Calculated properties

* ZnAl2Se2S2 [Pm]: r2SCAN meta-GGA hole effective mass along [010] 0.51 m0, m*h,a 4.3 m0
* NpF₄ [No. 15]: r²SCAN+U first-neighbor distance r(Np–F) 2.22 Å
* Sc₂ZnAl₃ [No. 69]: r2SCAN meta-GGA heat of formation -0.49 eV atom⁻¹
* ScIrGa [No. 62]: r2SCAN meta-GGA heat of formation -0.94 eV atom⁻¹
* RaGeTeO₆ [No. 188]: r²SCAN shifted to the HSE06 gap refractive index n (λ → ∞) 1.80, optical dielectric constant 3.23, RI at 589 nm 1.82, birefringence in the long-wavelength limit 0.019, Δn at 589 nm 0.021, V-number 48
* LuAlO3 [Cmcm]: HSE06 hybrid DFT computed VBM–CBM gap 5.26 eV
* Rb₃Ca₂Br₇ [No. 139]: r²SCAN+rVV10 density-of-states mass of conduction electrons 0.39 m0, CB effective density of states at room temperature 6e+18 cm⁻³, spacing of the two lowest CBs 0.33 eV, mh* 3.5 m0, mh* (DOS) 4.6 m0, 300 K effective density of valence-band states NV 2.5e+20 cm⁻³
* Y₂CuZn₃Ga₄ [No. 115]: r2SCAN meta-GGA electric field gradient Vzz at Y 3.92 ×10²¹ V/m², electric field gradient asymmetry η at the yttrium nucleus 0.19, electric field gradient Vzz at Cu -1.17 ×10²¹ V/m², electric field gradient asymmetry η at the copper nucleus 0.00, absolute value of eQV_zz/h at the copper nucleus 6.24 MHz, highest Cu NQR frequency 3.12 MHz